## In5GaN4As2 (space group P1)
r²SCAN results
mass density: 6.468 g/cm3
mean nearest-neighbour distance: 2.170 Å
a-axis lattice constant: 6.388 Å
b lattice parameter: 6.392 Å
c-axis length: 6.468 Å
average bond length from In to its 2 closest atoms: 2.190 Å

## NbVInC (space group P-3m1)
GGA-PBEsol results
room-temperature resistivity: 43 uOhm cm

## MoTaCN (space group P31m)
r²SCAN results
remark: doubtful
ρab (phonon-limited, 300 K): 44.29 uOhm cm
phonon-limited resistivity along the c axis at room temperature: 65.38 uOhm cm
electron-phonon coupling parameter: 0.224
average distance an electron travels between collisions at room temperature: 9.092 nm

## K2MgBr2I2 (space group No. 139)
DFT-LDA results
volume: 32 Å³ per atom

## Mg2TaN3 (space group No. 36)
OFR2 results
volume: 13 Å³ per atom

## V2Ru3 (space group I4/mmm)
GGA-PBEsol results
E_f: -0.1 eV per atom

## NaHg2AlS4 (space group I-42m)
PET-OMat-S+D3(BJ) (machine-learned potential) results
B0: 48 GPa

## Ba2CaZnC4O12 (space group No. 6)
GGA-PBEsol results
remark: doubtful
mh* (harmonic average over directions): 2.378 m₀

## VMnGa (space group I4mm), +0.75% uniaxial strain along [001]
PET-OMat-S (machine-learned potential) results
lowest zone-center optical phonon frequency (negative if imaginary): 181.3 1/cm

## Ti6RuAlC4 (space group P-6m2)
GGA-PBEsol results
electronic DOS in a window of about ±0.4 eV centered on the Fermi energy: 0.392 states/eV per atom
Voigt–Reuss–Hill shear modulus: 112.1 GPa
Hill-averaged Young's modulus: 282.4 GPa
elastic constant C11: 398.3 GPa
elastic constant C12: 98.94 GPa
elastic constant C13: 100.7 GPa

## B2BrI5 (space group No. 6)
B1WC results
calculated minimum direct band gap: 4.074 eV

## PdP2S6 (space group No. 53)
r²SCAN results
mh* (harmonic average over directions): 0.872 m₀
maximum zone-centre vibrational frequency of the computational cell: 617.6 1/cm